Within the study of a defect in DD-RSH-CAM (with r2SCAN+rVV10's lattice and size correction), Cl vacancy in CsSrCl3 (space group Pnma) is found to have a defect acceptor level above the VBM (DD-RSH-CAM) of 7.80 eV, a DD-RSH-CAM depth of the defect's deepest level from the nearer band edge of 2.30 eV and a DD-RSH-CAM donor ionisation energy E_CBM − ED of the anion vacancy of 2.30 eV.
Y3VO6 (space group Cmc21) (gap: HSE06, wavelength: 589, thickness: 500) was studied in r2SCAN+U, where its computed Kane energy parameter of the lowest vertical band-to-band transition equals 0.00 eV.
Within derived from HSE06, and from the study of a defect (r2SCAN+rVV10, against HSE06's band edges, with one trapped carrier's self-interaction removed), Li on Mg's site in Mg2CdZn2Te5 (space group I-4m2) is found to have a depth of the dopant acceptor level from the nearest band edge of 0.20 eV.
triclinic Tl2Te5O13 (space group P-1) was studied in r2SCAN+rVV10, where its net magnetization equals 0.00 μB/atom.